{"formula": "SrMg2Zn6", "sg": "Immm", "xc": "HSE03", "calculated energy band gap [eV]": 0.00}
{"formula": "CO2", "sg": "#60", "case": "at 1.5 GPa", "xc": "vdW-DF2", "calculated energy band gap [eV]": 6.29}
{"formula": "Hf2VSe4Te2", "sg": "#12", "xc": "HSE06+D3(BJ)", "calculated energy band gap [eV]": 0.00}
{"formula": "Hf3V4N7", "sg": "#12", "case": "on the lattice of Hf3Nb4N7", "xc": "HSE06", "calculated energy band gap [eV]": 0.00}
{"formula": "antimonselite (Sb2Se3)", "xc": "DD-RSH-CAM", "calculated energy band gap [eV]": 1.34, "measured": "band gap 1.18 eV (298 K)"}
{"formula": "Nb3B4", "sg": "#71", "case": "+2.4% biaxial strain in the (010) plane", "xc": "rev-vdW-DF2", "calculated energy band gap [eV]": 0.00, "measured": "unstrained Nb3B4 (Immm): band gap 0 eV (metallic, no gap)"}
{"formula": "Fe7Sn7F34", "sg": "#12", "xc": "HSE06", "remark": "not the ground state", "calculated energy band gap [eV]": 1.50}
{"formula": "WMoCo2", "sg": "#123", "xc": "HSE06", "calculated energy band gap [eV]": 0.00}
{"formula": "Ga3PAs2", "sg": "P-3m1", "xc": "vdW-DF", "calculated energy band gap [eV]": 0.00}
{"formula": "V3CP", "sg": "#63", "case": "-0.5% biaxial strain in the (001) plane", "xc": "r2SCAN", "calculated energy band gap [eV]": 0.00}
{"formula": "Ag4SeF2", "sg": "#11", "xc": "PBEsol", "calculated energy band gap [eV]": 0.00}
{"formula": "InFeIr2", "sg": "#221", "xc": "r2SCAN-L", "calculated energy band gap [eV]": 0.00}
{"formula": "W2Mo2SSe7", "sg": "#156", "xc": "rev-vdW-DF2", "calculated energy band gap [eV]": 0.62}
{"formula": "C6H2B2Cl2O4", "sg": "#2", "case": "at 4 GPa", "xc": "HSE06+D3(BJ)", "calculated energy band gap [eV]": 3.96}
{"formula": "S", "sg": "#166", "xc": "r2SCAN+D3(BJ)+SOC", "calculated energy band gap [eV]": 0.00, "measured": "S (Fddd): band gap 2.5 eV"}
{"formula": "SbAsTe3", "sg": "#11", "xc": "LDA", "calculated energy band gap [eV]": 0.26}
{"formula": "AlPGeS", "sg": "P3m1", "case": "on the lattice of AlPSiS", "xc": "LDA+SOC", "calculated energy band gap [eV]": 0.89}
{"formula": "Sn4SSe6Te", "sg": "#156", "case": "+4.5% uniaxial strain along [11-20]", "xc": "HISS", "calculated energy band gap [eV]": 0.00}
{"formula": "Ga4Al3P2As5", "sg": "#160", "xc": "mTASK", "calculated energy band gap [eV]": 1.97}
{"formula": "BaAu2P2", "sg": "#139", "xc": "PBEsol", "calculated energy band gap [eV]": 0.00}
{"formula": "C7H8O2Te", "sg": "P-1", "xc": "LDA", "calculated energy band gap [eV]": 2.02}
{"formula": "InGaTeS", "sg": "#6", "case": "Pm order with 0% unlike pairs", "xc": "M06-2X", "calculated energy band gap [eV]": 3.42}
{"formula": "33R-SiC", "case": "at 8 GPa", "xc": "HSE06", "calculated energy band gap [eV]": 2.92, "measured": "SiC (33R, R3m) at ambient pressure: band gap 3.0 eV"}
{"formula": "Hf4N2AsS", "sg": "#187", "xc": "r2SCAN", "calculated energy band gap [eV]": 0.00}
{"formula": "LaY5Bi6", "sg": "C2/m", "xc": "PBEsol", "calculated energy band gap [eV]": 0.00}
{"formula": "MgZn5S4Se2", "sg": "#156", "case": "at 1 GPa", "xc": "evGW0@PBEsol", "calculated energy band gap [eV]": 2.94}
{"formula": "In7Te10", "sg": "R32", "case": "+1.5% biaxial strain in the (0001) plane", "xc": "HSE06", "calculated energy band gap [eV]": 1.73}
{"formula": "Sr2PtCu", "sg": "#194", "xc": "PBEsol", "calculated energy band gap [eV]": 0.00}
{"formula": "Cd2Zn4S5Te", "sg": "#143", "xc": "HSE06", "calculated energy band gap [eV]": 2.65}
{"formula": "Fe3CoPdCu", "sg": "#156", "xc": "HSE06", "calculated energy band gap [eV]": 0.00}
{"formula": "Ga4AlInN6", "sg": "#65", "case": "-1.6% uniaxial strain along [001]", "xc": "HSE06", "calculated energy band gap [eV]": 1.39}
{"formula": "CrTe3", "sg": "#11", "xc": "optB88-vdW", "calculated energy band gap [eV]": 0.00, "measured": "CrTe3 (P21/c): band gap 0.9 eV (monolayer, film, approximate, MBE-grown)"}